Computed values

[GGA-PBEsol] calcium stannate (CaSnO3) in R-3, no. 148, Fe at the Sn position (FeSn), 1 in every 8 substituted: ΔE_sub = 2.6 eV
[r²SCAN] Au4In3SnSb4 in Cm, no. 8, Ag at the In position (AgIn) (next to 4 Au, 3 Sb and 3 Sn), 1 in every 9 substituted: ΔE_sub = 0.1 eV
[r2SCAN+D3(BJ)] In6AlP5Sb2 in P1, no. 1, Ge at the Sb position (GeSb) (site 1 of 2), 1 in every 4 substituted (remark: doubtful: it includes the strain energy of another functional's geometry): ΔE_sub = 0.6 eV
[SevenNet-0 (machine-learned potential)] chalcopyrite cadmium silicon phosphide, Gd at the Cd position (GdCd), 1 in every 8 substituted: ΔE_sub = -1.6 eV
[SOGGA] Au2Cu4Sn3Bi3 in P3m1, no. 156, Pt at the Au position (PtAu) (next to 6 Bi and 2 Cu), 1 in every 6 substituted (remark: doubtful: it includes the strain energy of another functional's geometry): ΔE_sub = -0.6 eV
[HSE] TiPdAu6 in C2/m, no. 12, Cd at the Pd position (CdPd), 1 in every 4 substituted: ΔE_sub = -0.2 eV
[TM] AgF3 in Im-3, Cl substituting for F, 1 in 24 (remark: doubtful: it includes the strain energy of another functional's geometry): ΔE_sub = 1.0 eV
[r2SCAN+rVV10] kesterite-type CZTS, Se at the Zn position (SeZn), 1 in every 4 substituted: ΔE_sub = 3.7 eV
[GGA-PBEsol] Sc3Ir2CoSn3 in P-62m, no. 189, Nb at the Sc position (NbSc), 1 in every 9 substituted: ΔE_sub = 1.0 eV
[r2SCAN+rVV10] WPt6Cu in P4/mmm, no. 123, Ga at the Pt position (GaPt) (next to 4 Cu and 8 Pt), 1 in every 24 substituted: ΔE_sub = -1.1 eV
[rMS-RPBEl] LiIrBi2O6 in R3, no. 146, Ge at the Bi position (GeBi) (site 2 of 2), 1 in every 6 substituted (remark: doubtful: it includes the strain energy of another functional's geometry): ΔE_sub = -0.2 eV
[GGA-PBEsol] Lu2SiO5 in P21/c, S substituting for O (site 2 of 5), 1 in 20: ΔE_sub = 3.5 eV
[SevenNet-l3i5 (machine-learned potential)] monoclinic barium orthotitanate, Cs at the Ba position (CsBa) (6-fold site), 1 in every 8 substituted: ΔE_sub = 3.6 eV
[r²SCAN] molybdenum mononitride (MoN) in P3m1, no. 156, La at the Mo position (LaMo), 1 in every 18 substituted: ΔE_sub = 0.8 eV
[MACE-MPA-0 (machine-learned potential)] Ge4SSe3 in P21, P substituting for S, 1 in 4 (remark: doubtful: it includes the strain energy of another functional's geometry): ΔE_sub = 1.1 eV
[GGA-PBEsol] Ba2LaRuO6 in R-3, no. 148, Ge at the Ru position (GeRu), 1 in every 4 substituted (remark: not the ground state): ΔE_sub = -1.5 eV